Computed values

crystal; symmetry; method; result
LaTi2CoPd; I4mm; RPA@r2SCAN; formation enthalpy -0.3 eV per atom
InGa2Al2Sb5; I-4m2; TASK; conduction-band effective mass 0.08 m_e